When a freestanding (001) thin film (t = 0.55 nm) of HfSi₂ in Cmcm (number of atomic layers: 3, T: 300 K, transport axis: [100]) is calculated with RPBE on rescaled r2SCAN geometries (remark: not checked against measurements), the ballistic conductance per width is 5.51 G₀/nm, the ballistic conductance per cross-sectional area is 0.775 ×10¹⁵ S/m², the ratio to the bulk's ballistic conductance per area is 2.04 and the ratio to the bulk's conductivity (at the same constant relaxation time) is 1.81.

When a freestanding (001) thin film (t = 1.08 nm) of Al₃Zr in I4/mmm (D0₂₃-type film of 7 atomic planes, Al termination on both sides, surface cut 2.14 Å above the first Al/Zr plane beneath, T = 300 K, I ∥ [110]) is calculated with PBEsol on rescaled r2SCAN geometries (remark: not checked against measurements), the ballistic conductance per width (Fermi level shifted by -0.2 eV) is 8.02 G₀/nm, the ballistic conductance per width (Fermi level shifted by -0.1 eV) is 8.36 G₀/nm, the ballistic conductance per width (Fermi level shifted by +0.1 eV) is 7.32 G₀/nm and the ballistic conductance per width (Fermi level shifted by +0.2 eV) is 7.60 G₀/nm.

When a free-standing 1.24 nm thick (010) film of TiSi2 in Fddd (with a the shortest axis and c the longest, 18 atomic layers, both faces Si-terminated and cut 0.72 Å above the next Ti layer, with 4.9 F atoms/nm² adsorbed in an ordered layer on the top face, 300 K, current along [100]) is calculated with RPBE on rescaled r2SCAN geometries (remark: not checked against measurements), the ballistic conductance per width is 6.99 G₀/nm, the ballistic conductance per cross-sectional area is 0.434 ×10¹⁵ S/m², the ratio to the bulk's ballistic conductance per area is 0.657, the ratio to the bulk's conductivity (at the same constant relaxation time) is 0.428 and the ratio to the clean film's ballistic conductance (along the same crystal direction) is 0.758.

When a free-standing 0.78 nm thick (111) film of OsAl in Pm-3m (9 atomic layers, both faces Al-terminated, 300 K, current along [1-21]) is calculated with PBEsol on rescaled r2SCAN geometries (remark: not checked against measurements), the ballistic conductance per width is 8.06 G₀/nm, the ballistic conductance per cross-sectional area is 0.803 ×10¹⁵ S/m², the ratio to the bulk's ballistic conductance per area is 0.582 and the ratio to the bulk's conductivity (at the same constant relaxation time) is 0.265.

When a freestanding (001) thin film (t = 0.45 nm) of Cu₃Al in Pmmn (with b longer than a, 4 atomic layers, Al/Cu-terminated top and bottom, cleaved 0.77 Å above the next Cu layer, 300 K, current flowing along [100]) is calculated with DFT-r2SCAN (remark: not checked against measurements), the ballistic conductance per width (Fermi level shifted by -0.2 eV) is 6.30 G₀/nm, the ballistic conductance per width (Fermi level shifted by -0.1 eV) is 6.72 G₀/nm, the ballistic conductance per width (Fermi level shifted by +0.1 eV) is 7.03 G₀/nm and the ballistic conductance per width (Fermi level shifted by +0.2 eV) is 7.02 G₀/nm.

When a freestanding (100) thin film (t = 1.22 nm) of PtAl in P2₁3 (10-atomic-layer slab, both sides Al/Pt-terminated and cleaved 0.92 Å above the next Al/Pt plane, top side covered by an ordered N overlayer (4.2 atoms nm⁻²), at 300 K, current parallel to the more conductive in-plane <100> axis) is calculated with RPBE on rescaled r2SCAN geometries (remark: not checked against measurements), the ballistic conductance per width is 3.81 G₀/nm, the ballistic conductance per cross-sectional area is 0.239 ×10¹⁵ S/m², the ratio to the bulk's ballistic conductance per area is 1.03, the ratio to the bulk's conductivity (at the same constant relaxation time) is 0.860 and the ratio to the clean film's ballistic conductance (along the same crystal direction) is 0.730.

We ran RPBE on rescaled r2SCAN geometries on a free-standing 1.13 nm thick (100) film of HfN in Fm-3m (5 atomic layers, 300 K, current along [001]) (remark: not checked against measurements) and found that its ballistic conductance per width (Fermi level shifted by -0.2 eV) is 12.8 G₀/nm, its ballistic conductance per width (Fermi level shifted by -0.1 eV) is 13.2 G₀/nm, its ballistic conductance per width (Fermi level shifted by +0.1 eV) is 13.0 G₀/nm and its ballistic conductance per width (Fermi level shifted by +0.2 eV) is 13.4 G₀/nm.

We ran PBEsol on rescaled r2SCAN geometries on a freestanding (110) thin film (t = 0.48 nm) of ZrSi₂ in Cmcm (8 atomic layers, symmetric Si termination, as-cut d12 = 0.37 Å to the subsurface Si layer, T = 300 K, I ∥ [001]) (remark: not checked against measurements; partly reconstructed from the ideal cut) and found that its ballistic conductance per width (Fermi level shifted by -0.2 eV) is 2.71 G₀/nm, its ballistic conductance per width (Fermi level shifted by -0.1 eV) is 3.02 G₀/nm, its ballistic conductance per width (Fermi level shifted by +0.1 eV) is 3.44 G₀/nm and its ballistic conductance per width (Fermi level shifted by +0.2 eV) is 3.17 G₀/nm.

When a freestanding (001) thin film (t = 2.12 nm) of Os₂Al₃ in I4/mmm (15 atomic planes, Al termination top and bottom, bulk-truncated d12(Al–Os) = 1.26 Å, 300 K, I ∥ [110]) is calculated with PBEsol + non-self-consistent spin-orbit coupling on rescaled r2SCAN geometries (remark: not checked against measurements), the ballistic conductance per width is 14.1 G₀/nm, the ballistic conductance per cross-sectional area is 0.514 ×10¹⁵ S/m², the ratio to the bulk's ballistic conductance per area is 0.928 and the ratio to the bulk's conductivity (at the same constant relaxation time) is 1.13.

When a freestanding (111) thin film (t = 2.97 nm) of TaC in Fm3̄m (23 atomic layers, Ta-terminated on both sides, T = 300 K, transport along [101̄]) is calculated with PBEsol on rescaled r2SCAN geometries (remark: not checked against measurements), the ballistic conductance per width is 23.1 G₀/nm, the ballistic conductance per cross-sectional area is 0.606 ×10¹⁵ S/m², the ratio to the bulk's ballistic conductance per area is 0.560 and the ratio to the bulk's conductivity (at the same constant relaxation time) is 0.334.

We ran RPBE on rescaled r2SCAN geometries on a freestanding (110) thin film (t = 1.86 nm) of RuSi in Pm3̄m (number of atomic layers: 9, T: 300 K, transport axis: [11̄0]) (remark: not checked against measurements) and found that its ballistic conductance per width (Fermi level shifted by -0.2 eV) is 12.5 G₀/nm, its ballistic conductance per width (Fermi level shifted by -0.1 eV) is 12.1 G₀/nm, its ballistic conductance per width (Fermi level shifted by +0.1 eV) is 10.6 G₀/nm and its ballistic conductance per width (Fermi level shifted by +0.2 eV) is 8.96 G₀/nm.

We ran r2SCAN on rescaled PBEsol geometries on a freestanding (0001) thin film (t = 1.19 nm) of Co in P6₃/mmc (6 atomic planes, ordered array of 9.6 F adatoms per nm² on the upper surface, at 300 K, current flow in the [11̄00] direction) (remark: not checked against measurements) and found that its ballistic conductance per width is 13.7 G₀/nm, its ballistic conductance per cross-sectional area is 0.882 ×10¹⁵ S/m², its ratio to the bulk's ballistic conductance per area is 0.857, its ratio to the bulk's conductivity (at the same constant relaxation time) is 0.917 and its share of the ballistic conductance in the majority spin channel is 55 %.